crystal  space group  functional  result
Br4Cs3Fr  Cmmm, #65  DFT (PBEsol)  Hill shear modulus 5.59 GPa; polycrystalline Young's modulus (Hill) 14.60 GPa; ν_VRH 0.306; polycrystalline longitudinal sound velocity 2.201 km/s; speed of sound (shear waves, polycrystal) 1.163 km/s
BaHfO8Sb2  P-3m1, #164  PBEsol+D3(BJ)  Hill shear modulus 22.21 GPa; polycrystalline Young's modulus (Hill) 59.94 GPa; elastic stiffness constant C11 118.2 GPa; elastic stiffness constant C12 77.65 GPa; elastic stiffness constant C13 29.80 GPa
HgS2Te2Zn3  P3m1, #156  MACE-MPA-0 (machine-learned potential)  Hill shear modulus 10.87 GPa; polycrystalline Young's modulus (Hill) 29.96 GPa; elastic stiffness constant C11 53.84 GPa; elastic stiffness constant C12 33.53 GPa; elastic stiffness constant C13 27.71 GPa; elastic stiffness constant C33 87.62 GPa
Au3Cu2In  P-6m2  r2SCAN meta-GGA  Hill shear modulus 16.61 GPa; polycrystalline Young's modulus (Hill) 47.72 GPa; elastic stiffness constant C11 133.0 GPa; elastic stiffness constant C12 123.7 GPa; elastic stiffness constant C13 105.2 GPa; elastic stiffness constant C33 192.8 GPa
K2InCl5  C2  PET-MAD-S 1.6 (machine-learned potential)  Hill shear modulus 3.41 GPa; polycrystalline Young's modulus (Hill) 9.19 GPa; ν_VRH 0.346; polycrystalline longitudinal sound velocity 2.554 km/s; speed of sound (shear waves, polycrystal) 1.239 km/s; Debye temperature from elastic constants 127.3 K
GeHf2O8Si  C222, #21  SevenNet-l3i5+D3(BJ) (machine-learned potential)  Hill shear modulus 61.40 GPa; polycrystalline Young's modulus (Hill) 167.1 GPa; ν_VRH 0.360; polycrystalline longitudinal sound velocity 6.422 km/s; speed of sound (shear waves, polycrystal) 3.000 km/s; Debye temperature from elastic constants 440.7 K
Au2SbSn  Pm, #6  SevenNet-0 (machine-learned potential)  Hill shear modulus 8.30 GPa; polycrystalline Young's modulus (Hill) 24.01 GPa; ν_VRH 0.446; polycrystalline longitudinal sound velocity 2.740 km/s; speed of sound (shear waves, polycrystal) 0.854 km/s; Debye temperature from elastic constants 101.6 K
GeO8Sr6  Fm-3m, #225  rigid-ion Morse (force field)  Hill shear modulus 45.54 GPa; polycrystalline Young's modulus (Hill) 114.2 GPa; elastic stiffness constant C11 152.8 GPa; elastic stiffness constant C12 39.68 GPa; elastic stiffness constant C44 39.40 GPa; ν_VRH 0.254
Al2MoTi  Imm2, #44  MACE-MPA-0 (machine-learned potential)  Hill shear modulus 39.90 GPa; polycrystalline Young's modulus (Hill) 109.5 GPa; ν_VRH 0.372; polycrystalline longitudinal sound velocity 6.086 km/s; speed of sound (shear waves, polycrystal) 2.748 km/s; Debye temperature from elastic constants 369.7 K
AgBa2  P-3m1, #164  PET-OMAD-S (machine-learned potential)  Hill shear modulus 10.87 GPa; polycrystalline Young's modulus (Hill) 25.00 GPa; elastic stiffness constant C11 21.61 GPa; elastic stiffness constant C12 3.91 GPa; elastic stiffness constant C13 6.55 GPa; elastic stiffness constant C33 32.56 GPa
CaI3K  R-3, #148  DFT (PBEsol)  Hill shear modulus 4.16 GPa; polycrystalline Young's modulus (Hill) 11.28 GPa; elastic stiffness constant C11 20.78 GPa; elastic stiffness constant C12 13.11 GPa; elastic stiffness constant C13 9.93 GPa; elastic stiffness constant C33 14.61 GPa
AlNbTi  Imm2, #44  MACE-MPA-0 (machine-learned potential)  Hill shear modulus 56.40 GPa; polycrystalline Young's modulus (Hill) 149.6 GPa; ν_VRH 0.326; polycrystalline longitudinal sound velocity 6.322 km/s; speed of sound (shear waves, polycrystal) 3.213 km/s; Debye temperature from elastic constants 417.0 K